Computed values

formula  system  theory  remark  result
Si₃H₈(a) → SiH₃SiHSiH₃(a) + H(a) on Ti₅Si₃(0001)-Si/Ti  -  r2SCAN+rVV10//rev-vdW-DF2  the same calculation in rev-vdW-DF2 missed its lab check; run without spin, with rev-vdW-DF2's change with spin added; the program warned about an electronic state; it probably has a faster way to split  activation barrier from the adsorbed reactant 0.31 eV; energy of the transition state relative to the gas-phase reactant -2.43 eV
reaction Ru(EtCp)2* → Ru(cyclo[C(CH2CH2)CHCHCHCH])(EtCp)* + H* on Al/Ru-terminated RuAl(110)  -  rev-vdW-DF2  this method missed its lab check  activation barrier from the adsorbed reactant 0.70 eV; energy of the transition state relative to the gas-phase reactant -0.60 eV
the reaction SiFN(CH3)2* → SiN(CH3)2* + F* on Mo/Si-terminated tetragonal MoSi2(110)  -  r2SCAN+rVV10//rev-vdW-DF2  the same calculation in rev-vdW-DF2 missed its lab check  activation barrier from the adsorbed reactant 0.97 eV
the reaction Rh(hfac)(CO)2* → Rh(hfac)(CO)* + CO* on Rh(211) precovered with 4.5 Si per nm²  1.78 nm² cell, hfac: hexafluoroacetylacetonate  rev-vdW-DF2  this method missed its lab check on clean surfaces' barriers; DFT didn't follow the whole path  activation barrier from the adsorbed reactant 0.22 eV; energy of the transition state relative to the gas-phase reactant -3.18 eV
the reaction Hf(cyclo[CCHCHCHCH])(CH3)2(Cp)* → Hf(CH3)2(Cp)* + cyclo[CCHCHCHCH]* on Si-terminated HfSi(210) (axes b < c < a)  -  rev-vdW-DF2  this method missed its lab check; an adsorbate's ring lies on the surface, and has nearly left its metal  activation barrier from the adsorbed reactant 0.97 eV
CH₂CHCCCHCHC(ads) → CHCHCCCHCHC(ads) + H(ads) on the Ir(100) surface  -  RPBE//rev-vdW-DF2  -  activation barrier from the adsorbed reactant 0.42 eV
the reaction HCOOH* → HCOO* + H* on Mo(321) precovered with 1.8 acac per nm²  1.67 nm² cell, acac: acetylacetonate  r2SCAN+rVV10//rev-vdW-DF2  the same calculation in rev-vdW-DF2 missed its lab check on clean surfaces' barriers; the layer has a lower arrangement that the search missed  activation barrier from the adsorbed reactant 0.50 eV; reverse activation barrier from the separately adsorbed products 2.30 eV
the reaction TiI4* → TiI3* + I* on Al-terminated Al3Ti(110) precovered with 17.1 Al per nm²  1.4 nm² cell  optB88-vdW//rev-vdW-DF2  the same calculation in rev-vdW-DF2 missed its lab check on clean surfaces' barriers; an adsorbed state may be short-lived; it may split as it lands; the saddle has no imaginary mode on a rigid slab  activation barrier from the adsorbed reactant 0.01 eV